Simulation summary

Formula; Space group; System; Functional; Remark; Result
cubic magnesium scandium sulfide (MgSc2S4); Fd-3m, #227; chlorine incorporated on the sulfur sublattice; r2SCAN with HSE06 band edges; -; "transition level above valence band (+1/0) 2.59 eV; transition level below conduction band (+1/0) 0.04 eV"
(0001) rhombohedral As2Te2Se surface; R-3m, #166; Te termination above As, from the bulk band edges; DFT-HSE06; -; electron affinity 4.12 eV
(01-15) rhombohedral GdCuO2 surface; R-3m, #166; half a plane of GdO2 termination above Cu; DFT-r2SCAN; -; surface energy 1.11 J/m2
(0001) hexagonal Pt2Si3 surface; P63/mmc, #194; half a plane of Si termination above Pt; DFT-r2SCAN; -; outer atoms move out from slab middle (Si) -0.42 Å
(110) tetragonal Zr2Pd2GaBi surface; I-42d, #122; Zr2Pd2GaBi termination above Zr2Pd2GaBi; DFT-r2SCAN; -; "outer atoms move out from slab middle (Pd) -0.14 Å; outer atoms move out from slab middle (Ga) -0.32 Å; outer atoms move out from slab middle (Bi) 0.30 Å"
(010) orthorhombic DyMnB4 surface; Pbam, #55; 2 B termination above Dy; DFT-r2SCAN; -; work function 4.33 eV
CuNiSbS3; P212121; S vacancy, site 4a at 0.21 0.13 0.91; r2SCAN with HSE06 band edges; further charges may be stable; emission width at 300 K (electron capture at charge +1) 0.40 eV
rhombohedral barium hexafluorogermanate (BaGeF6); R-3m, #166; oxygen incorporated on the fluorine sublattice; r2SCAN with HSE06 band edges; -; "transition level above valence band (+2/+1) 0.70 eV; transition level below conduction band (+2/+1) 7.87 eV; transition level above valence band (+1/0) 1.39 eV; transition level below conduction band (+1/0) 7.18 eV; transition level above valence band (0/-1) 4.30 eV; transition level below conduction band (0/-1) 4.27 eV"